1. RhPdPt2 in R-3m: r2SCAN Fermi-level density of states 1.17 per eV per atom